Calculated properties

Calculations on trigonal RaNaPO₄ [P3m1, #156] with r²SCAN shifted to the HSE06 gap yield a photon energy hν at the 1 per micron onset of direct absorption of 7.25 eV, a calculated excess of the optical onset over the energy gap of 1.15 eV, a photon energy hν at the 10 per micron onset of direct absorption of 8.08 eV, a direct contribution to the absorption coefficient at 589 nm of 0.00 per μm and a maximum theoretical PV efficiency for a 0.5-micrometer-thick absorber (direct absorption only) of 0.0 %.

Calculations on triclinic Hf₂Ag₃F₁₄ [P-1, #2] with r²SCAN shifted to the HSE06 gap yield a photon energy hν at the 1 per micron onset of direct absorption of 2.95 eV, a calculated excess of the optical onset over the energy gap of 0.06 eV, a photon energy hν at the 10 per micron onset of direct absorption of 3.05 eV, a direct contribution to the absorption coefficient at 589 nm of 0.00 per μm and a maximum theoretical PV efficiency for a 0.5-micrometer-thick absorber (direct absorption only) of 5.1 %.

With r²SCAN+U shifted to the HSE06 gap, we obtain for CaVP2O7 [P-1] a photon energy hν at the 1 per micron onset of direct absorption of 4.70 eV, a calculated excess of the optical onset over the energy gap of 0.47 eV, a photon energy hν at the 10 per micron onset of direct absorption of 8.17 eV, a direct contribution to the absorption coefficient at 589 nm of 0.00 per μm and a maximum theoretical PV efficiency for a 0.5-micrometer-thick absorber (direct absorption only) of 0.0 %.

Calculations on monoclinic CaN₂H₄ [P2₁/c, #14] with r²SCAN shifted to the HSE06 gap yield a photon energy hν at the 1 per micron onset of direct absorption of 4.42 eV, a calculated excess of the optical onset over the energy gap of 0.23 eV, a photon energy hν at the 10 per micron onset of direct absorption of 6.16 eV, a direct contribution to the absorption coefficient at 589 nm of 0.00 per μm and a maximum theoretical PV efficiency for a 0.5-micrometer-thick absorber (direct absorption only) of 0.0 %.

With r²SCAN+rVV10 shifted to the HSE06 gap, we obtain for triclinic SnThLi₂Cl₈ [P-1, #2] a photon energy hν at the 1 per micron onset of direct absorption of 4.39 eV, a calculated excess of the optical onset over the energy gap of 0.12 eV, a photon energy hν at the 10 per micron onset of direct absorption of 4.45 eV, a direct contribution to the absorption coefficient at 589 nm of 0.00 per μm and a maximum theoretical PV efficiency for a 0.5-micrometer-thick absorber (direct absorption only) of 0.0 %.

Calculations on IrHCl4 [C2/c] with r²SCAN+rVV10 shifted to the HSE06 gap yield a photon energy hν at the 1 per micron onset of direct absorption of 3.61 eV, a calculated excess of the optical onset over the energy gap of 0.13 eV, a photon energy hν at the 10 per micron onset of direct absorption of 3.84 eV, a direct contribution to the absorption coefficient at 589 nm of 0.00 per μm and a maximum theoretical PV efficiency for a 0.5-micrometer-thick absorber (direct absorption only) of 0.8 %.

Calculations on monoclinic TaTlOBr₂Cl₂ [C2, #5] with r²SCAN+rVV10 shifted to the HSE06 gap yield a photon energy hν at the 1 per micron onset of direct absorption of 3.18 eV, a calculated excess of the optical onset over the energy gap of 0.46 eV, a photon energy hν at the 10 per micron onset of direct absorption of 3.37 eV, a direct contribution to the absorption coefficient at 589 nm of 0.00 per μm and a maximum theoretical PV efficiency for a 0.5-micrometer-thick absorber (direct absorption only) of 2.5 %.

With r²SCAN+U shifted to the HSE06 gap, we obtain for monoclinic CrAlFeO₄ [C2/c, #15] a photon energy hν at the 1 per micron onset of direct absorption of 3.07 eV, a calculated excess of the optical onset over the energy gap of 0.23 eV, a photon energy hν at the 10 per micron onset of direct absorption of 5.44 eV, a direct contribution to the absorption coefficient at 589 nm of 0.00 per μm and a maximum theoretical PV efficiency for a 0.5-micrometer-thick absorber (direct absorption only) of 3.7 %.

Calculations on monoclinic Pb₃As₂O₈ [P2₁/c, #14] with r²SCAN shifted to the HSE06 gap yield a photon energy hν at the 1 per micron onset of direct absorption of 4.76 eV, a calculated excess of the optical onset over the energy gap of 0.04 eV, a photon energy hν at the 10 per micron onset of direct absorption of 4.84 eV, a direct contribution to the absorption coefficient at 589 nm of 0.00 per μm and a maximum theoretical PV efficiency for a 0.5-micrometer-thick absorber (direct absorption only) of 0.0 %.

With r²SCAN+rVV10 shifted to the HSE06 gap, we obtain for rhombohedral LiRb₄I₅ [R-3m, #166] a photon energy hν at the 1 per micron onset of direct absorption of 4.79 eV, a calculated excess of the optical onset over the energy gap of 0.08 eV, a photon energy hν at the 10 per micron onset of direct absorption of 5.62 eV, a direct contribution to the absorption coefficient at 589 nm of 0.00 per μm and a maximum theoretical PV efficiency for a 0.5-micrometer-thick absorber (direct absorption only) of 0.0 %.

With r²SCAN shifted to the HSE06 gap + spin-orbit coupling, we obtain for tetragonal La₄O₄ICl₃ [P4mm, #99] a photon energy hν at the 1 per micron onset of direct absorption of 5.04 eV, a calculated excess of the optical onset over the energy gap of 0.51 eV, a photon energy hν at the 10 per micron onset of direct absorption of 5.81 eV, a direct contribution to the absorption coefficient at 589 nm of 0.00 per μm and a maximum theoretical PV efficiency for a 0.5-micrometer-thick absorber (direct absorption only) of 0.0 %.

Calculations on (NH3OH)3PO4 [R3c] with r²SCAN+rVV10 shifted to the HSE06 gap yield a photon energy hν at the 1 per micron onset of direct absorption of 7.51 eV, a calculated excess of the optical onset over the energy gap of 0.35 eV, a photon energy hν at the 10 per micron onset of direct absorption of 8.68 eV, a direct contribution to the absorption coefficient at 589 nm of 0.00 per μm and a maximum theoretical PV efficiency for a 0.5-micrometer-thick absorber (direct absorption only) of 0.0 %.

With r²SCAN+U+rVV10 shifted to the HSE06 gap, we obtain for orthorhombic FeCa₃Cl₈ [C222, #21] a photon energy hν at the 1 per micron onset of direct absorption of 5.46 eV, a calculated excess of the optical onset over the energy gap of 1.48 eV, a photon energy hν at the 10 per micron onset of direct absorption of 6.05 eV, a direct contribution to the absorption coefficient at 589 nm of 0.00 per μm and a maximum theoretical PV efficiency for a 0.5-micrometer-thick absorber (direct absorption only) of 0.0 %.

Calculations on orthorhombic Bi₃KO₄Cl₂ [Cmcm, #63] with r²SCAN shifted to the HSE06 gap yield a photon energy hν at the 1 per micron onset of direct absorption of 3.78 eV, a calculated excess of the optical onset over the energy gap of 0.14 eV, a photon energy hν at the 10 per micron onset of direct absorption of 4.72 eV, a direct contribution to the absorption coefficient at 589 nm of 0.00 per μm and a maximum theoretical PV efficiency for a 0.5-micrometer-thick absorber (direct absorption only) of 0.4 %.

Calculations on orthorhombic PbCs₂O₃ [Cmcm, #63] with r²SCAN shifted to the HSE06 gap yield a photon energy hν at the 1 per micron onset of direct absorption of 2.98 eV, a calculated excess of the optical onset over the energy gap of 0.11 eV, a photon energy hν at the 10 per micron onset of direct absorption of 3.49 eV, a direct contribution to the absorption coefficient at 589 nm of 0.00 per μm and a maximum theoretical PV efficiency for a 0.5-micrometer-thick absorber (direct absorption only) of 4.7 %.

With r²SCAN shifted to the HSE06 gap, we obtain for tetragonal PdCdF₄ [I4/mcm, #140] a photon energy hν at the 1 per micron onset of direct absorption of 3.51 eV, a calculated excess of the optical onset over the energy gap of 0.14 eV, a photon energy hν at the 10 per micron onset of direct absorption of 6.78 eV, a direct contribution to the absorption coefficient at 589 nm of 0.00 per μm and a maximum theoretical PV efficiency for a 0.5-micrometer-thick absorber (direct absorption only) of 1.2 %.

Calculations on monoclinic YKAs₂O₇ [C2, #5] with r²SCAN shifted to the HSE06 gap yield a photon energy hν at the 1 per micron onset of direct absorption of 6.08 eV, a calculated excess of the optical onset over the energy gap of 0.23 eV, a photon energy hν at the 10 per micron onset of direct absorption of 6.82 eV, a direct contribution to the absorption coefficient at 589 nm of 0.00 per μm and a maximum theoretical PV efficiency for a 0.5-micrometer-thick absorber (direct absorption only) of 0.0 %.

Calculations on BaBi4Ti4O15 [I4/mmm] with r²SCAN shifted to the HSE06 gap + spin-orbit coupling yield a photon energy hν at the 1 per micron onset of direct absorption of 3.56 eV, a calculated excess of the optical onset over the energy gap of 0.87 eV, a photon energy hν at the 10 per micron onset of direct absorption of 3.96 eV, a direct contribution to the absorption coefficient at 589 nm of 0.00 per μm and a maximum theoretical PV efficiency for a 0.5-micrometer-thick absorber (direct absorption only) of 1.3 %.

Calculations on triclinic C₆H₁₁O₅N [P1, #1] with r²SCAN+rVV10 shifted to the HSE06 gap yield a photon energy hν at the 1 per micron onset of direct absorption of 6.75 eV, a calculated excess of the optical onset over the energy gap of 0.15 eV, a photon energy hν at the 10 per micron onset of direct absorption of 7.50 eV, a direct contribution to the absorption coefficient at 589 nm of 0.00 per μm and a maximum theoretical PV efficiency for a 0.5-micrometer-thick absorber (direct absorption only) of 0.0 %.

With r²SCAN shifted to the HSE06 gap, we obtain for orthorhombic Na₂TbMoO₈P [Ibca, #73] (remark: 4f levels left out) a photon energy hν at the 1 per micron onset of direct absorption of 5.79 eV, a calculated excess of the optical onset over the energy gap of 0.03 eV, a photon energy hν at the 10 per micron onset of direct absorption of 6.04 eV, a direct contribution to the absorption coefficient at 589 nm of 0.00 per μm and a maximum theoretical PV efficiency for a 0.5-micrometer-thick absorber (direct absorption only) of 0.0 %.

With r²SCAN+rVV10 shifted to the HSE06 gap, we obtain for C11H15N5S [P-1] a photon energy hν at the 1 per micron onset of direct absorption of 4.21 eV, a calculated excess of the optical onset over the energy gap of 0.14 eV, a photon energy hν at the 10 per micron onset of direct absorption of 5.23 eV, a direct contribution to the absorption coefficient at 589 nm of 0.00 per μm and a maximum theoretical PV efficiency for a 0.5-micrometer-thick absorber (direct absorption only) of 0.0 %.

Calculations on trigonal NiThP₂O₈ [P-3m1, #164] with r²SCAN+U shifted to the HSE06 gap yield a photon energy hν at the 1 per micron onset of direct absorption of 6.12 eV, a calculated excess of the optical onset over the energy gap of 0.15 eV, a photon energy hν at the 10 per micron onset of direct absorption of 6.35 eV, a direct contribution to the absorption coefficient at 589 nm of 0.00 per μm and a maximum theoretical PV efficiency for a 0.5-micrometer-thick absorber (direct absorption only) of 0.0 %.

With r²SCAN+rVV10 shifted to the HSE06 gap, we obtain for triclinic C₂₂H₂₄O₄S₂ [P-1, #2] a photon energy hν at the 1 per micron onset of direct absorption of 3.68 eV, a calculated excess of the optical onset over the energy gap of 0.39 eV, a photon energy hν at the 10 per micron onset of direct absorption of 4.19 eV, a direct contribution to the absorption coefficient at 589 nm of 0.00 per μm and a maximum theoretical PV efficiency for a 0.5-micrometer-thick absorber (direct absorption only) of 1.0 %.

Calculations on orthorhombic WRbSbO₆ [Ima2, #46] with r²SCAN shifted to the HSE06 gap yield a photon energy hν at the 1 per micron onset of direct absorption of 4.65 eV, a calculated excess of the optical onset over the energy gap of 0.25 eV, a photon energy hν at the 10 per micron onset of direct absorption of 4.85 eV, a direct contribution to the absorption coefficient at 589 nm of 0.00 per μm and a maximum theoretical PV efficiency for a 0.5-micrometer-thick absorber (direct absorption only) of 0.0 %.

Calculations on Na2Zn2(C2O4)3·2H2O [P21/c] with r²SCAN+rVV10 shifted to the HSE06 gap yield a photon energy hν at the 1 per micron onset of direct absorption of 5.43 eV, a calculated excess of the optical onset over the energy gap of 0.15 eV, a photon energy hν at the 10 per micron onset of direct absorption of 6.72 eV, a direct contribution to the absorption coefficient at 589 nm of 0.00 per μm and a maximum theoretical PV efficiency for a 0.5-micrometer-thick absorber (direct absorption only) of 0.0 %.

With r²SCAN+rVV10 shifted to the HSE06 gap, we obtain for trigonal YGdCs₂S₄ [P-3m1, #164] a photon energy hν at the 1 per micron onset of direct absorption of 3.64 eV, a calculated excess of the optical onset over the energy gap of 0.52 eV, a photon energy hν at the 10 per micron onset of direct absorption of 3.79 eV, a direct contribution to the absorption coefficient at 589 nm of 0.00 per μm and a maximum theoretical PV efficiency for a 0.5-micrometer-thick absorber (direct absorption only) of 1.2 %.

With r²SCAN+U+rVV10 shifted to the HSE06 gap, we obtain for KLiMnI4 [I-4] a photon energy hν at the 1 per micron onset of direct absorption of 4.12 eV, a calculated excess of the optical onset over the energy gap of 0.08 eV, a photon energy hν at the 10 per micron onset of direct absorption of 4.78 eV, a direct contribution to the absorption coefficient at 589 nm of 0.00 per μm and a maximum theoretical PV efficiency for a 0.5-micrometer-thick absorber (direct absorption only) of 0.0 %.

With r²SCAN+U+rVV10 shifted to the HSE06 gap, we obtain for rhombohedral CrCo₂RbCl₈ [R-3, #148] a photon energy hν at the 1 per micron onset of direct absorption of 3.01 eV, a calculated excess of the optical onset over the energy gap of 0.03 eV, a photon energy hν at the 10 per micron onset of direct absorption of 3.12 eV, a direct contribution to the absorption coefficient at 589 nm of 0.00 per μm and a maximum theoretical PV efficiency for a 0.5-micrometer-thick absorber (direct absorption only) of 4.3 %.

Calculations on orthorhombic AlPtNaO₄ [Imma, #74] with r²SCAN shifted to the HSE06 gap yield a photon energy hν at the 1 per micron onset of direct absorption of 3.82 eV, a calculated excess of the optical onset over the energy gap of 0.16 eV, a photon energy hν at the 10 per micron onset of direct absorption of 4.51 eV, a direct contribution to the absorption coefficient at 589 nm of 0.00 per μm and a maximum theoretical PV efficiency for a 0.5-micrometer-thick absorber (direct absorption only) of 0.3 %.

Calculations on C7H6N6O2 [P-1] with r²SCAN+rVV10 shifted to the HSE06 gap yield a photon energy hν at the 1 per micron onset of direct absorption of 3.08 eV, a calculated excess of the optical onset over the energy gap of 0.05 eV, a photon energy hν at the 10 per micron onset of direct absorption of 3.13 eV, a direct contribution to the absorption coefficient at 589 nm of 0.00 per μm and a maximum theoretical PV efficiency for a 0.5-micrometer-thick absorber (direct absorption only) of 2.8 %.

Calculations on K2PO2N [Cmcm] with r²SCAN shifted to the HSE06 gap yield a photon energy hν at the 1 per micron onset of direct absorption of 6.21 eV, a calculated excess of the optical onset over the energy gap of 1.67 eV, a photon energy hν at the 10 per micron onset of direct absorption of 6.74 eV, a direct contribution to the absorption coefficient at 589 nm of 0.00 per μm and a maximum theoretical PV efficiency for a 0.5-micrometer-thick absorber (direct absorption only) of 0.0 %.

With r²SCAN+rVV10 shifted to the HSE06 gap, we obtain for triclinic ZnS₂O₆·6H₂O [P-1, #2] a photon energy hν at the 1 per micron onset of direct absorption of 7.36 eV, a calculated excess of the optical onset over the energy gap of 0.16 eV, a photon energy hν at the 10 per micron onset of direct absorption of 7.50 eV, a direct contribution to the absorption coefficient at 589 nm of 0.00 per μm and a maximum theoretical PV efficiency for a 0.5-micrometer-thick absorber (direct absorption only) of 0.0 %.